Simulation summary

At the DFT (r2SCAN) level, the (100) face of tetragonal CaLaAlO₄ (space group I4mm) shows a surface formation energy of 1.39 J/m².
At the DFT (r2SCAN) level, the (001) surface of ZnPSe2S (space group P-1) shows a surface formation energy of 0.03 J/m².